Calculations on Li$_{3}$ReO$_{4}$ (space group I$\bar{4}$2m) with HSE06 hybrid DFT yield a calculated bandgap of 2.13 eV.

Calculations on K2SnH6 (space group P-3m1) with PET-OMat-S+D3(BJ) (machine-learned potential) yield an E$_{f}$ of -0.07 eV/atom.

With DFT (PBEsol), we obtain for Rb2PoCl6 (space group I4/m) a static ε$_{r}$ of 8.0.

Calculations on CdZn$_{3}$S$_{2}$Te$_{2}$ (space group R3m) with vdW-DF3-opt1 yield an E$_{f}$ of -0.52 eV/atom.

Calculations on Cr$_{2}$FeCoAl$_{8}$ (space group I4/mmm) with HISS (remark: not the ground state) yield a net spin moment of 0.50 μB/atom.

Calculations on Pd$_{6}$Au$_{2}$Zn$_{3}$Cd (space group I4mm) with SevenNet-0 (machine-learned potential) (remark: doubtful: it relaxed to a cell whose proportions differ from the given one's by over 8%) yield a cell volume per atom of 15.8 Å3/atom.

Calculations on Bi$_{2}$Sn$_{3}$Sb$_{6}$ (space group R3m) with r2SCAN+SOC yield a DOS near E$_{F}$ (about ±0.4 eV) of 0.355 states/eV per atom.

Calculations on ordered GaP$_{0.5}$Sb$_{0.5}$ (space group R3m) with PET-OMAD-S (machine-learned potential) yield a lattice thermal conductivity at 300 K, averaged over x, y and z of 18.20 W/m·K, a lattice contribution to the thermal conductivity normal to the c axis at 300 K of 18.63 W/m·K, a lattice thermal conductivity κ$_{L}$ along c at 300 K of 17.32 W/m·K and an isotopically pure lattice thermal conductivity κ$_{pure}$ at 300 K, averaged over x, y and z of 18.59 W/m·K.

Calculations on ordered AlAs$_{0.2}$Sb$_{0.8}$ (space group Cm) with SOGGA yield an electron band mass of 0.38 mₑ.

Calculations on MoAl5 (space group R-3c) with r2SCAN meta-GGA yield an E$_{f}$ of -0.26 eV/atom.

With SOGGA, we obtain for ordered Hf$_{0.5}$Ti$_{0.5}$Ni$_{3}$ (space group Cmmm) a DOS near E$_{F}$ (about ±0.2 eV) of 0.778 states/eV per atom.

Calculations on Zn$_{3}$Hg$_{3}$Se$_{2}$S$_{4}$ (space group Cm) with OFR2 yield a hole effective mass (harmonic mean over directions) of 0.162 mₑ.

Calculations on Mo$_{2}$Ru$_{3}$Al (space group Cmmm) with r2SCAN meta-GGA yield a cell volume per atom of 14.2 Å3/atom.

With optB88-vdW, we obtain for Zr$_{2}$VN (space group Immm) (remark: doubtful: it includes the strain energy of another functional's geometry) an E$_{f}$ of -0.90 eV/atom.

With r2SCAN meta-GGA, we obtain for MgBeCd$_{4}$Se$_{2}$Te$_{4}$ (space group C2) a minimum distance from Cd to its nearest neighbors of 2.680 Å and a longest Cd–X distance (X = first-shell neighbor) of 2.824 Å.

Calculations on Sr$_{5}$CaO$_{6}$ (space group C2/m) with PET-MAD-S 1.6 (machine-learned potential) yield a lowest optical phonon frequency at Γ (imaginary shown as negative) of 109.5 cm^-1, a lattice thermal conductivity at 300 K, averaged over x, y and z of 5.828 W/m·K and an isotopically pure lattice thermal conductivity κ$_{pure}$ at 300 K, averaged over x, y and z of 5.840 W/m·K.